{"formula": "o-HfO2", "sg": "No. 29", "case": "Nb_{Hf} center", "xc": "r2SCAN", "remark": "this charge state isn't settled", "nearest-neighbour distance dNN of Nb (neighbour: O), charge -3 [angstrom]": 2.15, "niobium displacement from the lattice site in the -3 charge state [angstrom]": 0.52}
{"formula": "rutile TiO2", "sg": "P42/mnm", "case": "Nb on Ti's site", "xc": "r2SCAN", "nearest-neighbour distance dNN of Nb (neighbour: O), charge 0 [angstrom]": 1.92, "niobium displacement from the lattice site in the 0 charge state [angstrom]": 0.06}
{"formula": "rocksalt MgO", "case": "Nb_{Mg} center", "xc": "DD-RSH-CAM", "nearest-neighbour distance dNN of Nb (neighbour: O), charge 0 [angstrom]": 2.21, "niobium displacement from the lattice site in the 0 charge state [angstrom]": 0.00}
{"formula": "alpha-SnO", "sg": "P4/nmm", "case": "Nb on Sn's site", "xc": "r²SCAN+rVV10", "remark": "this charge state isn't settled", "nearest-neighbour distance dNN of Nb (neighbour: O), charge +1 [angstrom]": 1.97, "niobium displacement from the lattice site in the +1 charge state [angstrom]": 0.36}
{"formula": "WO3", "sg": "P21/c", "case": "Nb on W's site", "xc": "HSE06", "remark": "this charge state isn't settled", "nearest-neighbour distance dNN of Nb (neighbour: O), charge +3 [angstrom]": 1.78, "niobium displacement from the lattice site in the +3 charge state [angstrom]": 0.88, "nearest-neighbour distance dNN of Nb (neighbour: O), charge +2 [angstrom]": 1.81, "niobium displacement from the lattice site in the +2 charge state [angstrom]": 0.50, "nearest-neighbour distance dNN of Nb (neighbour: O), charge -1 [angstrom]": 1.79, "niobium displacement from the lattice site in the -1 charge state [angstrom]": 0.04}
{"formula": "A-La2O3", "case": "Nb_{La} center", "xc": "DD-RSH-CAM", "nearest-neighbour distance dNN of Nb (neighbour: O), charge +2 [angstrom]": 1.87, "niobium displacement from the lattice site in the +2 charge state [angstrom]": 0.41, "nearest-neighbour distance dNN of Nb (neighbour: O), charge +1 [angstrom]": 1.94, "niobium displacement from the lattice site in the +1 charge state [angstrom]": 0.44, "nearest-neighbour distance dNN of Nb (neighbour: O), charge -1 [angstrom]": 1.94, "niobium displacement from the lattice site in the -1 charge state [angstrom]": 0.89}
{"formula": "t-ZrO2", "case": "Nb_{Zr} center", "xc": "HSE06", "nearest-neighbour distance dNN of Nb (neighbour: O), charge +1 [angstrom]": 1.91, "niobium displacement from the lattice site in the +1 charge state [angstrom]": 0.00, "nearest-neighbour distance dNN of Nb (neighbour: O), charge 0 [angstrom]": 2.01, "niobium displacement from the lattice site in the 0 charge state [angstrom]": 0.00, "nearest-neighbour distance dNN of Nb (neighbour: O), charge -1 [angstrom]": 2.14, "niobium displacement from the lattice site in the -1 charge state [angstrom]": 0.00}
{"formula": "wurtzite ZnO", "sg": "P63mc", "case": "Nb on Zn's site", "xc": "DD-RSH-CAM", "remark": "this charge state isn't settled", "nearest-neighbour distance dNN of Nb (neighbour: O), charge +3 [angstrom]": 1.84, "niobium displacement from the lattice site in the +3 charge state [angstrom]": 0.03, "nearest-neighbour distance dNN of Nb (neighbour: O), charge +2 [angstrom]": 1.90, "niobium displacement from the lattice site in the +2 charge state [angstrom]": 0.15}
{"formula": "B-Ta2O5", "case": "Nb_{Ta} center", "xc": "DD-RSH-CAM", "remark": "this charge state isn't settled", "nearest-neighbour distance dNN of Nb (neighbour: O), charge +2 [angstrom]": 1.78, "niobium displacement from the lattice site in the +2 charge state [angstrom]": 0.24, "nearest-neighbour distance dNN of Nb (neighbour: O), charge 0 [angstrom]": 1.79, "niobium displacement from the lattice site in the 0 charge state [angstrom]": 0.02, "nearest-neighbour distance dNN of Nb (neighbour: O), charge -1 [angstrom]": 1.81, "niobium displacement from the lattice site in the -1 charge state [angstrom]": 0.04}
{"formula": "ferroelectric SrBi2Ta2O9", "case": "Nb_{Bi} center", "xc": "HSE06", "remark": "this charge state isn't settled", "nearest-neighbour distance dNN of Nb (neighbour: O), charge +2 [angstrom]": 1.79, "niobium displacement from the lattice site in the +2 charge state [angstrom]": 0.51}
{"formula": "monoclinic Ga2O3", "case": "Nb_{Ga} center, Wyckoff letter i, multiplicity 4, bonded to 6 O, mean bond length 2.00 Å", "xc": "r2SCAN", "nearest-neighbour distance dNN of Nb (neighbour: O), charge +2 [angstrom]": 1.91, "niobium displacement from the lattice site in the +2 charge state [angstrom]": 0.11, "nearest-neighbour distance dNN of Nb (neighbour: O), charge +1 [angstrom]": 1.98, "niobium displacement from the lattice site in the +1 charge state [angstrom]": 0.05}
{"formula": "sapphire (Al2O3)", "case": "Nb_{Al} center", "xc": "HSE06", "nearest-neighbour distance dNN of Nb (neighbour: O), charge +2 [angstrom]": 1.88, "niobium displacement from the lattice site in the +2 charge state [angstrom]": 0.06, "nearest-neighbour distance dNN of Nb (neighbour: O), charge +1 [angstrom]": 1.90, "niobium displacement from the lattice site in the +1 charge state [angstrom]": 0.08, "nearest-neighbour distance dNN of Nb (neighbour: O), charge 0 [angstrom]": 2.03, "niobium displacement from the lattice site in the 0 charge state [angstrom]": 0.08}
{"formula": "alpha-quartz SiO2", "sg": "P3221", "case": "Nb on Si's site", "xc": "r2SCAN", "nearest-neighbour distance dNN of Nb (neighbour: O), charge -2 [angstrom]": 1.83, "niobium displacement from the lattice site in the -2 charge state [angstrom]": 0.67}